Computed values

compound & symmetry & case & method & remark & result \\
\hline
wet-etch step in which aqueous F⁻ breaks the Si-H bond on silicon (modeled as the cluster SiH(SiH$_{3}$)$_{2}$-H) & - & with 4 extra explicit water molecules and 1 M etchant, via an associative route & ωB97M-V/SMD//B3LYP-D4 & this method missed its lab check & G$_{rel}$ of the reactant complex (RC) at 25 °C, with the infinitely separated reactants set to zero 29.2 kJ/mol; Gibbs free energy of the first transition state (Si-F bond formation) relative to the separated reactants at 25 °C 68.5 kJ/mol; ΔG of the adduct intermediate with respect to the separate reactants at 25 °C 51.5 kJ/mol; Gibbs free energy of TS2 (Si–H bond cleavage with H transfer) relative to the separated reactants at 25 °C 112.0 kJ/mol; ΔG(separated reactants → product complex) at 25 °C -6.5 kJ/mol \\
Ti-for-Ni substitution at the (110) twin interface in MnP-type NiSi & - & 1 solute atom per 0.68 nm² & PBEsol & not checked against measurements & segregation energy at the most stable site, relative to a substitutional site in bulk NiSi (negative = favorable segregation) -0.69 eV \\
aqueous conversion of [VO(H2O)5]²⁺ (octahedral, doublet) to [VO(H2O)4]²⁺ (square pyramidal, doublet) & - & mass-balanced with liquid-phase water & LC-ωPBE-D3(BJ)/SMD//B3LYP-D4 with no outer waters & not checked against measurements & standard free energy change ΔG° at 25 °C 22.7 kJ/mol \\
H/Si$_{0.5}$Ge$_{0.5}$(100)-(2×1) (two H per dimer, one on each atom) & - & BCl3 adsorbed, simulation cell cross-section 1.22 nm² & ωB97M-V//r2SCAN+rVV10 & not checked against measurements; one random arrangement of the alloy & non-dissociative adsorption energy (negative if bound) -0.36 eV \\
MoO(NH$_{2}$)* decomposition to MoO(NH)* + H* over Mo/N-terminated β-Mo$_{2}$N(001) & - & - & optB88-vdW//rev-vdW-DF2 & this method puts whole depositions too far uphill & reaction energy with each species adsorbed separately 0.03 eV \\
Si(100)-(2×1), with one H on each dimer atom & - & gain peak (mostly the umbrella of CH3 bonded to Al) in the infrared difference spectrum (after less before, reacting groups only, field normal to the surface, 20 cm-1 line width) of the step Si-H* + AlMe3 → Si-AlMe2* + CH4, 1.2 nm² cell & r2SCAN+rVV10 & the product may have lower forms & harmonic wavenumber 1202 cm⁻¹ \\
reaction AlH(Me-amd)* → Al(Me-amd)* + H* on Rh(111) & - & Me-amd: N,N'-dimethylacetamidinate & harmonic transition-state theory on optB88-vdW//rev-vdW-DF2 & the same calculation in rev-vdW-DF2 missed its lab check on barriers & log10(k$_{f}$/s⁻¹) at 200 °C 12.9; log10(k$_{f}$/s⁻¹) at 300 °C 13.0; log10(k$_{f}$/s⁻¹) at 400 °C 13.1; log10 k$_{b}$ (s⁻¹ per site, unit coverages) at 300 °C 13.1 \\
gaseous SeMe(CF3) & - & name: methyl(trifluoromethyl)selenium & B2GP-PLYP-D3(BJ)//ωB97X-D3(BJ) & not checked against measurements & adiabatic ionization energy 9.22 eV; adiabatic electron affinity EA_ad (anion fragments into a weakly bound complex) 0.25 eV; E(neutral) − E(anion) at the optimised anion geometry (weakly bound fragments) 3.16 eV \\
amorphous Ta2O5 with 4.7 OH per nm² & - & HfCl4 adsorbed on a full inhibitor layer of bis(dimethylamino)dimethylsilane (bound by SiMe2(NMe2)2 + H* → SiC4H12N* + C2H7N; 3.1 per nm²), 1.27 nm² cell & HSE06-D3(BJ)//r2SCAN+rVV10 & not checked against measurements; one patch of a glass that a learned potential made; the slab has a lower form & non-dissociative adsorption energy (negative if bound) -0.53 eV \\
threefold-coordinated N with a dangling bond (bonded to three Ga) near Si$_{3}$N$_{4}$/GaN interfaces on polar GaN faces & - & 1.0 Å into the GaN from interface 2, the N face, (000-1), of GaN against Si3N4, total charge 0, reaction: among the atoms of N• + H2, a step that breaks N-Si and forms N-H and Si-N & RPBE & one path at one site in one model; not checked against measurements & initial-state energy relative to the isolated neutral dangling bond and gas-phase H$_{2}$ 0.12 eV; ΔE of reaction, isolated reactants to isolated products 0.82 eV \\
Pd adatom on Mo(110) & - & unreacted with the surface & r2SCAN+rVV10 & this method missed its lab check & energy gain on adsorption of an isolated atom, E(slab) + E(free atom) − E(adatom/slab) 4.81 eV \\
an antiparallel bilayer of WSi2N4 on MoSi2N4 in AbBcBbA BaAcAaB stacking & - & sites lettered from the bottom, anions in capitals, strained to a common lattice & LDA & not checked against measurements & vdW gap d$_{vdW}$ (atomic plane to atomic plane) 2.853 Å; Δφ (electrostatic potential in vacuum, above minus below) 0.6 mV; frequency of the shearing vibration between rigid layers 23.2 cm⁻¹; out-of-plane rigid-layer mode frequency 29.2 cm⁻¹ \\
amorphous SiO2 with 4.1 OH per nm², carrying the product of O-H* + Ru(PhEt)(Et-chd) → O-Ru(PhEt)(Et-chd·H)* & - & reaction Ru(PhEt)(Et-chd·H)* + H2 → Ru(Et-chd·H)(H2)* + PhEt, 1.45 nm² cell & r2SCAN+rVV10 & not checked against measurements; a lower path may exist; from a constrained structure, not a true saddle; one patch of a glass that a learned potential made; the precursor's own reaction is doubtful; the slab has a lower form & activation barrier relative to the adsorbed state 1.91 eV; transition-state energy relative to the separated reactants 1.84 eV \\
GaP(001)-2×2:H & - & reaction In(CH3)3(g) + H* → In(CH3)2* + CH4(g) (exchange with a surface group; the molecule's C atom bonds to the surface group's H atom, and the rest of the molecule stays on the surface) at a surface P atom, one H per dimer, 1.18 nm² cell & rev-vdW-DF2//r2SCAN+rVV10 & not checked against measurements & E$_{a}$ from the adsorbed state 0.77 eV; transition-state energy relative to the separated reactants -0.06 eV; activation energy of the reverse reaction starting from the adsorbed products 1.66 eV; overall activation energy, largest rise from any state to a later one, with desorption included 0.77 eV \\
RuAl & Pm-3m & free-standing 1.05 nm thick (110) film, 5 atomic layers & PBEsol on rescaled r2SCAN geometries & functionals differ widely on its moments & largest local magnetic moment on any atom 0.00 Bohr magnetons \\
InGaZnO$_{4}$ (amorphous, quench rate = 3 K/ps) & - & Ga atom (bonded to 5 O at 1.83 to 2.15 Å), sample 1, generated by quenching, no defect introduced & LAK on r2SCAN geometries & such values missed their lab check; a learned potential made the glass & nuclear quadrupole coupling constant C_Q of ⁷¹Ga 9.5 MHz \\
surface-bound N(CH$_{3}$)$_{3}$ on the Al-terminated (001) plane of theta-phase CuAl$_{2}$ & - & cell cross-section 1.46 nm^2 & rev-vdW-DF2 & - & work function at an adsorbate density of 2.7 nm⁻² 2.04 eV; mean Bader partial charge summed over each adsorbate, at 2.7 adsorbates per square nanometer -0.16 e \\
Ge–Pd pair (neutral atoms, isolated) & - & lowest state found, repulsive part of V(R), classical collision of moving Pd with stationary Ge, lab-frame projectile energy & scalar-relativistic r2SCAN & not checked against measurements & nuclear stopping power per unit atomic number density at 247 eV 516 eV Å²; nuclear stopping power per unit atomic number density at 740 eV 1010 eV Å²; nuclear stopping power per unit atomic number density at 2465 eV 1820 eV Å²; nuclear stopping power per unit atomic number density at 7396 eV 2920 eV Å² \\
SiH2N(CH3)2 adsorbed on Si-terminated NiSi2(111) & - & - & rev-vdW-DF2 & this method missed its lab check & formation energy with CH$_{4}$(g), NH$_{3}$(g), SiH$_{4}$(g) and H$_{2}$(g) as reference species 0.53 eV \\
sinoite (disilicon dinitride oxide) & - & N$_{\mathrm{O}}$-N$_{\mathrm{O}}$ complex, q = 0 & r²SCAN & - & N Bader charge averaged over 2 atoms located 3.2 Å from the center of the defect -2.30 e; N Bader charge averaged over 2 atoms located 3.7 Å from the center of the defect -2.31 e; Bader partial charge q on one silicon atom lying 3.7 Å from the defect center 3.13 e; Bader partial charge q on one silicon atom lying 3.8 Å from the defect center 3.13 e; N Bader charge averaged over 2 atoms located 4.0 Å from the center of the defect -2.30 e; O Bader charge averaged over 2 atoms located 5.0 Å from the center of the defect -1.64 e \\
bare W(110) slab & - & reaction HfCp2Cl2 → C10H9Cl2Hf* + H* (by C-H scission; HfCp2Cl2 = dichlorobis(cyclopentadienyl)hafnium) at a full inhibitor layer of butanethiol (bound by BuSH → C4H9* + S* + ½ H2; 2.7 per nm²), lateral cell area 1.48 nm², under 10 Pa of gas & transition-state theory on rev-vdW-DF2//r2SCAN+rVV10 & not checked against measurements; the inhibitors move aside, over an unknown barrier; with estimated vibrations & k$_{B}$ T² d ln k/dT for the reaction from the adsorbed state at 250 °C 1.57 eV; lg(k/s⁻¹) for the reaction starting from the adsorbed state, 250 °C -3.1; log10 of the reverse rate constant in s⁻¹ at 250 °C 6.0; log10 of the reactive sticking probability at 250 °C -14.3 \\
amorphous GaZnO_x (Ga/Zn = 5/1) & - & O atom (bonded to 2 Ga and 1 Zn at 1.82 to 1.90 Å), sample 1, generated by quenching, no defect introduced & r²SCAN & such values missed their lab check; a learned potential made the glass & ¹⁷O NMR quadrupolar coupling parameter C_Q 6.01 MHz; EFG asymmetry parameter η 0.50 \\
gas-phase dissociation ZnMe(OCH2CF3) → Zn(OCH2CF3) + CH3 & - & - & PBE0-D3(BJ)//ωB97X-D3(BJ) & not checked against measurements & bond dissociation energy D_0 3.13 eV \\
gas-phase dissociation GaMe2(NMe3)⁻ → GaMe(NMe3) + CH3⁻ & - & - & ωB97M-V//ωB97X-D3(BJ) & not checked against measurements & energy change on dissociation at 0 K 2.07 eV \\
gas-phase reaction Zr(N(CH3)2)4 → ZrH(N(CH3)2)3 + CH3NCH2 & - & - & transition-state theory on PBE0-D3(BJ) with Lindemann falloff & the same calculation in ωB97M-V missed its lab check on main-group rates; the saddle lies below the separated products & lg(k/s⁻¹) at 300 °C in 100 Pa of N$_{2}$ -4.1 \\
a Si dangling bond (backed by two N and one O) near the interface of Si2N2O on Si(001) & - & 3.5 Å into the amorphous Si2N2O from interface 1, total charge +1, reaction: among the atoms of Si-H + H on an anion, a step that breaks O-H and forms H-H & HSE06 & one path at one site in one model; a more direct path may be much lower; the H2 is bound to the site; not checked against measurements & forward activation energy 0.67 eV \\
amorphous InZnO_x (In/Zn = 1/2) & - & In atom (neighbours O at 2.00, 2.03, 2.08 and 2.19 Å; nearest metal Zn at 2.82 Å; 2.39 Å from the defect) at an O vacancy (charge +2; the missing O was bonded to 4 In; nearest metals In at 2.4 Å, In at 2.4 Å, In at 2.5 Å, In at 2.7 Å and Zn at 3.0 Å) & r2SCAN ΔSCF & not checked against measurements; a learned potential made the glass; the structure isn't a minimum in HSE06; without the cell's charged background, about 0.2 eV higher per unit of positive charge & E$_{B}$(In 3d) − ⟨E$_{B}$(In 3d, defect-free film)⟩ 0.55 eV \\
dissociative ionization of gaseous HfCl$_{4}$(PH$_{3}$) into HfCl$_{3}$(PH$_{3}$) + Cl⁺ + 2 e⁻ by electron impact & - & - & r2SCAN-D4//ωB97X-D3(BJ) & not checked against measurements & thermodynamic threshold energy at 0 K 18.08 eV \\
gas-phase protolysis Ir(EtCp)(cod) + N2H4 → Ir(NH2NH)(cod) + EtCpH & - & EtCpH: 1-ethylcyclopentadiene, cod: 1,5-cyclooctadiene & transition-state theory with Eckart tunneling on ωB97M-V//ωB97X-D3(BJ) & this method missed its lab check on rates & common logarithm of the limiting high-pressure reaction probability per collision at 100 °C -25.4; common logarithm of the limiting high-pressure reaction probability per collision at 200 °C -21.2; common logarithm of the limiting high-pressure reaction probability per collision at 300 °C -18.5; common logarithm of the limiting high-pressure reaction probability per collision at 400 °C -16.5 \\
aqueous conversion of [Ti(C2H5NO2)(OH)3(H2O)2]⁺ (distorted octahedral, singlet, ligand bound by 1 carboxyl O, protonated at amine N) to [Ti(C2H4NO2)(OH)2(H2O)2]⁺ (octahedral, singlet, ligand bound by 1 amine N and 1 carboxyl O) & - & balanced by liquid water; ligand, in any protonation state: glycinate & LC-ωPBE-D3(BJ)/SMD//B3LYP-D4 with no outer waters & not checked against measurements & standard free energy change ΔG° at 25 °C 0.3 kJ/mol \\
reaction cyclo[C(CHCH3)CHCHCHCHCH]* → cyclo[C(CHCH2)CHCHCHCHCH]* + H* on Ru(0001) precovered with 2.0 CN per nm² & - & cell cross-section 1.02 nm^2 & RPBE//rev-vdW-DF2 & not checked against measurements & reaction energy with each species adsorbed separately -0.09 eV \\
amorphous In2O3 & - & 108 O atoms, defect-free, quenched sample 3 & r²SCAN & such values missed their lab check; a learned potential made the glass & mean absolute ¹⁷O NQCC (C_Q) over all O nuclei 3.10 MHz; mean absolute ¹⁷O quadrupolar coupling constant C_Q over the 40 sites coordinated by 3 metal atoms 4.33 MHz; mean absolute ¹⁷O quadrupolar coupling constant C_Q over the 67 sites coordinated by 4 metal atoms 2.37 MHz \\